First-principles data

formula  case  functional  zero-point vibrational contribution to the activation energy out of the adsorbed precursor state [eV]  difference in zero-point energy between the transition state and the separated reactants [eV]  zero-point correction to E_ads before reaction [eV]  ΔZPE of reaction (separated reactants → product) [eV]
m-HfO₂(1̄11) (clean)  reaction SiMe3Cl → SiMe3* + Cl* (dissociative adsorption), 1.31 nm² simulation cell  r²SCAN+rVV10  -0.02  -0.02  0.00  0.00